First-principles data

the product complex of the gas-phase ligand exchange Ga(C2H5)F2 + Zn(C2H5)2 → Ga(C2H5)2F + Zn(C2H5)F, singlet / ωB97X-D3(BJ) / r(Ga–F) of the scissile bond 1.95 angstrom / Ga–F Mayer BO (bond cleaved in the reaction) 0.44 / r(Zn–C) of the scissile bond 4.13 angstrom / Zn–C Mayer BO (bond cleaved in the reaction) 0.00 / gallium–carbon distance for the bond that the reaction forms 1.96 angstrom / Mayer bond index of the Ga-C bond that the reaction creates 1.03